First-principles data

At the SCAN level, NbAg7 [Fm-3m] (remark: doubtful: it includes the strain energy of another functional's geometry) shows an energy of formation of 0.34 eV per atom.